- W3MoO12 in P4mm, biaxially strained by +1.5% in the (001) plane: GGA-PBEsol (001) out-of-plane strain -1.159 %